{"compound": "Pd5SnGe", "space_group": "P4/mmm, no. 123", "method": "TASK", "density of states within about 0.2 eV of the Fermi level [states/eV per atom]": 0.158}
{"compound": "ThSi2-type yttrium disilicide", "system": "-0.5% equibiaxial strain in (110)", "method": "r2SCAN", "density of states within about 0.2 eV of the Fermi level [states/eV per atom]": 0.407, "energy relative to the unstrained cell [meV/atom]": 0.500, "mean in-plane stress, positive in tension [GPa]": -0.872}
{"compound": "Nd2InGa", "space_group": "P4/mmm", "method": "PBEsol", "remark": "doubtful", "density of states within about 0.2 eV of the Fermi level [states/eV per atom]": 2.672, "mean Fermi velocity [10⁵ m/s]": 0.898}
{"compound": "SiS3", "space_group": "P21/m, no. 11", "system": "1.5 GPa", "method": "r2SCAN", "density of states within about 0.2 eV of the Fermi level [states/eV per atom]": 0.229}
{"compound": "TaVMo", "space_group": "Imma, no. 74", "system": "strained +2.4% in shear between [010] and [001]", "method": "TM", "density of states within about 0.2 eV of the Fermi level [states/eV per atom]": 0.469}
{"compound": "Hf2Ir3Ni4", "space_group": "C2/m, no. 12", "method": "r2SCAN", "density of states within about 0.2 eV of the Fermi level [states/eV per atom]": 0.863}
{"compound": "MnCoB2", "space_group": "Pmc21, no. 26", "method": "PBEsol", "remark": "doubtful: the average over energy may be far from the value at the Fermi level itself, and can even change the other way", "density of states within about 0.2 eV of the Fermi level [states/eV per atom]": 0.632}
{"compound": "Ti6IrBi", "space_group": "Pm-3, no. 200", "system": "1.5 GPa", "method": "r2SCAN", "density of states within about 0.2 eV of the Fermi level [states/eV per atom]": 0.996}
{"compound": "Mg2LaWO6", "space_group": "R3, no. 146", "method": "mBEEF", "density of states within about 0.2 eV of the Fermi level [states/eV per atom]": 0.543}
{"compound": "ordered Pd4Te0.5Se0.5", "space_group": "C2, no. 5", "system": "-1% equibiaxial strain in (001)", "method": "PBEsol", "density of states within about 0.2 eV of the Fermi level [states/eV per atom]": 0.683, "energy relative to the unstrained cell [meV/atom]": 1.213, "mean in-plane stress, positive in tension [GPa]": -1.239}
{"compound": "WCo2Ni", "space_group": "P4/mmm", "system": "-1.2% uniaxial strain along [001]", "method": "BEEF-vdW", "remark": "doubtful: the average over energy may be far from the value at the Fermi level itself, and can even change the other way", "density of states within about 0.2 eV of the Fermi level [states/eV per atom]": 0.564}
{"compound": "Tl5AgO2Te", "space_group": "P4/mmm, no. 123", "method": "PBEsol", "density of states within about 0.2 eV of the Fermi level [states/eV per atom]": 0.211}